First-principles data

We ran PBEsol on rescaled r2SCAN geometries on cleavage fracture on (100) planes in aluminum nitride AlN (space group F4̄3m) (cut between atomic planes 1.09 Å apart, with N outermost on one side and Al on the other) (remark: not checked against measurements; may depend on the slab's thickness) and found that its relaxed cleavage energy (sum over both faces, 1×1 cell) is 11.19 J/m^2 and its rigid W_sep (both faces together, unrelaxed) is 11.52 J/m^2. When cleavage fracture on (311) planes in Rh (space group Fm3̄m) (cut between atomic planes 1.15 Å apart) is calculated with PBEsol on rescaled r2SCAN geometries (remark: not checked against measurements; may be of another magnetic state), the relaxed cleavage energy (sum over both faces, 1×1 cell) is 5.82 J/m^2, the rigid W_sep (both faces together, unrelaxed) is 6.05 J/m^2 and the ideal cleavage strength (rigid separation, estimated at the opening where the r2SCAN stress peaks) is 36.3 GPa. We ran PBEsol on rescaled r2SCAN geometries on cleavage fracture on (111) planes in Fe-Al compound FeAl (space group Pm3̄m) (cut between atomic planes 0.82 Å apart, with Fe outermost on one side and Al on the other) (remark: not checked against measurements) and found that its relaxed cleavage energy (sum over both faces, 1×1 cell) is 6.61 J/m^2, its rigid W_sep (both faces together, unrelaxed) is 6.85 J/m^2 and its ideal cleavage strength (rigid separation, estimated at the opening where the r2SCAN stress peaks) is 38.1 GPa. We ran RPBE on rescaled r2SCAN geometries on cleavage fracture on (001) planes in titanium germanide TiGe₂ (space group Fddd) (C54 structure, axes b < a < c, cut between atomic planes 2.19 Å apart, with Ti and Ge outermost on both sides, reconstructed in a cell of 5.04 × 8.63 Å) (remark: not checked against measurements; the slab may have begun to change phase, so it may depend on the thickness) and found that its Griffith work of fracture after relaxation (both fracture surfaces together, lowest-energy structure identified by r2SCAN) is 2.58 J/m^2.